Simulation summary

| compound | space group | case | functional | result |
|---|---|---|---|---|
| LaAuSn | F-43m | - | r2SCAN meta-GGA | net spin moment 0.00 Bohr magnetons per atom |
| Ti6Zr2EuBa7O24 | R3m | - | r2SCAN meta-GGA | E_f -3.45 eV/atom |
| lanthanum dysprosium oxide | Pnma | (110) face | r2SCAN meta-GGA | surface formation energy 1.32 J m-2 |
| Ta4Se9 | R3m | - | r²SCAN+D4 | atomic volume 26.4 Å^3/atom |